Calculated properties

Ga2AlNP2 in Imm2, #44 (-1% (001) biaxial strain) was studied in DFT (LDA), where its energy relative to the unstrained cell equals 1.839 meV/atom and its mean in-plane stress, positive in tension equals -1.778 GPa.
Within DFT-PBEsol, Li2ClI in I-42d (-1.5% biaxial strain in the (001) plane) is found to have an energy relative to the unstrained cell of 0.642 meV/atom and a mean in-plane stress, positive in tension of -0.276 GPa.